## HfO$_{2}$(001) (monoclinic, aminated, 3.8 bridging NH$_{2}$ + 3.8 bridging OH per nm²), F atom (in F2N; bonded to N; F-N 1.44 Å) of reacted NF3 (split into F2N (on N) and F (on Hf)), coverage = 0.95/nm2
PBEsol ΔSCF on r2SCAN+rVV10 geometries results
remark: not checked against measurements; the surface is metastable, as it has a lower form; other products may be lower; less sure, as electrons probably drifted into a level that the hole pulls down
F 1s XPS chemical shift referenced to the F atom bonded to N in the free NF$_{3}$ molecule: -3.61 eV

## Mn substituting for Si at the (131) twin boundary in C54 TiSi$_{2}$, 2.74 solute atoms per nm², with a the shortest axis and c the longest
DFT-LDA results
Mn solute magnetic moment: 2.27 μB

## amorphous InGaO_x (In/Ga = 2/1), O atom (bonded to 2 In and 1 Ga; 3.89 Å from the defect) at an O vacancy (charge 0; the missing O was bonded to 1 In and 2 Ga; nearest metals Ga at 1.7 Å, Ga at 2.0 Å, In at 2.4 Å, In at 2.9 Å and Ga at 3.7 Å)
HSE06 on r2SCAN geometries results
remark: such values missed their lab check; a learned potential made the glass; it may ionize in a larger cell
C_Q(¹⁷O): 5.78 MHz

## clean (111) surface of silicon in its 2×2 adatom reconstruction, reaction Al(CH3)3(g) → Al(CH3)2* + CH3* (dissociative adsorption; Al(CH3)2 goes to the Si rest atom and CH3 to the Si adatom) at an adatom and the nearest rest atom (bare Si and bare Si), 1.54 nm² simulation cell
HSE06-D3(BJ)//r2SCAN+rVV10 results
remark: not checked against measurements
precursor-state adsorption energy before reaction (negative = bound): -1.27 eV
E(product) − E(separated reactants): -2.58 eV

## reaction Ti(N(CH3)2)2Cl2* + SiCl3* → Ti(N(CH3)2)2Cl* + SiCl4* on Si/Ti-terminated Ti5Si3(0001)
harmonic transition-state theory on optB88-vdW//rev-vdW-DF2 results
remark: the same calculation in rev-vdW-DF2 missed its lab check on barriers; the program warned about an electronic state; the barrier may be far too high, as the path may not begin at the reactant's lowest pose; further bonds break past the saddle
common logarithm of the rate constant of the forward reaction in s⁻¹ per site, at 200 °C and unit coverages: -5.6
common logarithm of the rate constant of the forward reaction in s⁻¹ per site, at 300 °C and unit coverages: -2.4
common logarithm of the rate constant of the forward reaction in s⁻¹ per site, at 400 °C and unit coverages: -0.2
log10(k$_{rev}$/s⁻¹) at 300 °C, per site at unit coverages: 6.0

## V at the coincidence interface of Mo(110) with bcc Ta(110), one solute atom per 0.63 nm², matched at 9:8 surface cells, rotated by 19.5°, Ta strained by 1.1% and 1.1%
DFT (PBEsol) results
remark: not checked against measurements; an idealized interface, with no sites tried inside the Ta; an atom of the conductor has entered the other material
minimum segregation energy over all sites, relative to a substitutional site in bulk Mo (negative if bound): 0.05 eV

## fluorinated anatase TiO2(101), with 5.2 terminal F and 5.2 bridging F per nm², surface Ti atom (bonded to 2 F and 4 O, and to O of the adsorbate; 1.5 Å below the adsorbate-free surface's top heavy atom) beside intact adsorbed EtOH, coverage 0.86 per nm²
r2SCAN+rVV10 results
min. Ti-F bond distance: 1.76 Å
d$_{max}$(Ti–F): 1.96 Å
min. Ti-O bond distance: 1.89 Å
d$_{max}$(Ti–O): 2.23 Å
distance from surface Ti to the bonded O atom of the adsorbate: 2.16 Å

## α-phase Al$_{2}$O$_{3}$(0001) surface after hydroxylation, with an areal density of bridging OH of 15.3 nm⁻², reaction O-H* + Ta(NtBu)(NEt2)3 → O-Ta(NtBu)(NEt2)2* + HNEt2 (first ligand exchange), 1.37 nm² simulation cell
RPBE//r2SCAN+rVV10 results
remark: not checked against measurements; includes a rearrangement after desorption
desorption energy of the volatile product: -1.70 eV

## the aqueous cleavage of the Si-H bond of Si(SiH3)2F-H (a cluster model of silicon) by NH2O⁻, 3 further explicit waters, etchant at 1 mol/L, associative path
PBE0-D3(BJ)/SMD//B3LYP-D4 results
remark: this method missed its lab check
G$_{rel}$ of the reactant complex (RC) at 25 °C, with the infinitely separated reactants set to zero: 27.2 kJ mol⁻¹
Gibbs free energy at 25 °C of adduct intermediate Int1 referenced to the infinitely separated reactants: -21.4 kJ mol⁻¹
Gibbs free energy of TS2 (Si–O bond formation) relative to the separated reactants at 25 °C: 20.1 kJ mol⁻¹
relative Gibbs energy of the adduct INT2 (25 °C, separated reactants as zero): 2.4 kJ mol⁻¹
Gibbs free energy of TS3 relative to the free reactants at 25 °C (Si–H breaks and H transfer): 30.1 kJ mol⁻¹
free energy of the product complex with respect to the isolated reactants at 25 °C: -93.4 kJ mol⁻¹

## Si$_{4}$O$_{5}$N$_{2}$ layer on the (001) surface of silicon, Si atom (bonded to 1 F at 1.58 Å, 2 O at 1.64 to 1.65 Å and 1 N at 1.75 Å; bonded to the added F; 2.4 Å into the amorphous Si4O5N2 from the interface) at an O vacancy with added F (charge 0; spin moment 1 μB; 2.1 Å into the amorphous Si4O5N2 from the interface) in a stack
PBEsol ΔSCF on HSE06 geometries results
remark: atoms' shifts narrowly missed their lab check; one small model of the interface; the frozen core made Si's shifts 12% too large in test molecules; includes this model's interface dipole
silicon 2p chemical shift excluding final-state screening, referred to the average photoemission line inside the Si without the defect: 2.11 eV
ΔBE(Si 2p), final-state term, w.r.t. mean line inside defect-free Si: 1.84 eV

## ReCl$_{5}$ + Al(CH$_{3}$)$_{3}$ → Re(CH$_{3}$)Cl$_{4}$ + Al(CH$_{3}$)$_{2}$Cl (gas-phase ligand exchange)
transition-state theory with Eckart tunneling on PW6B95-D3(BJ)//ωB97X-D3(BJ) results
remark: not checked against measurements; in ωB97M-V at 300 °C it's limited by collisions, so only an upper bound; a far lower saddle may exist; overstated, as the saddle lies below the reactants; a second search found a slower path, over a saddle; strong spin-orbit coupling is left out
decadic logarithm of the reaction rate constant in cm³ per molecule per second at 100 °C in the high-pressure limit: -9.5
decadic logarithm of the reaction rate constant in cm³ per molecule per second at 200 °C in the high-pressure limit: -9.5
decadic logarithm of the reaction rate constant in cm³ per molecule per second at 300 °C in the high-pressure limit: -9.6
decadic logarithm of the reaction rate constant in cm³ per molecule per second at 400 °C in the high-pressure limit: -9.9

## HCOO adsorbate on Mo(110) precovered with ethylcyclopentadienyl at an areal density of 2.3 nm⁻², periodic surface cell of 1.75 square nanometres
rev-vdW-DF2 results
remark: this method missed its lab check on clean surfaces; the clean surface's cell may differ in width
ΔΔE_ads vs. clean surface (positive = weaker binding): 0.07 eV

## (CH3)2NNH2/Ru(0001) (methylcyclopentadienyl precoverage 1.9 nm⁻²), slab cell with a surface area of 1.59 nm²
rev-vdW-DF2 results
remark: this method missed its lab check on clean surfaces; the clean surface's cell may differ in width
ΔΔE_ads vs. clean surface (positive = weaker binding): 0.53 eV

## AlN:Zn,Ti (8.33 and 8.33 cat%, respectively), layered hexagonal structure with the layers fixed flat, -2% biaxial strain relative to the wurtzite phase's (0001) plane, one Al$_{40}$Zn$_{4}$Ti$_{4}$N$_{48}$ SQS cell
HSE06 on r2SCAN+rVV10 geometries results
remark: this method missed its lab check
computed energy gap (counting any defect levels): 2.41 eV

## Si2N2O (Cmc21), Ni on Si's site, charge +1, spin 5/2, about C1 symmetry, nucleus: Si with 1 O at 1.61 Å and 3 N at 1.71 to 1.74 Å, 3.09 Å from the atom with the most spin, mean of 2 alike
HSE06 hybrid DFT results
integrated spin magnetization in the atom's Voronoi volume: 0.005 electrons
integrated s spin density inside the atomic PAW sphere: -0.003 electrons
N$_{p}$↑ − N$_{p}$↓ in the atom's PAW sphere: -0.005 electrons
d-projected spin magnetization within the atom's PAW sphere: 0.006 electrons

## near-interface N_O plus H in an a-SiO$_{2}$/a-InGaZnO$_{4}$ stack, in the amorphous InGaZnO$_{4}$, 3.0 Å away from interface 1
HSE06 hybrid DFT results
remark: one site in one model; the glass itself may hold the carrier; the passivant doesn't stay bonded at the defect; includes a wider rearrangement of the stack; an unsure charge correction; this method missed its lab check
Fermi level above the amorphous InGaZnO$_{4}$ VBM at which charge states +6 and 0 have equal formation energy: 2.26 eV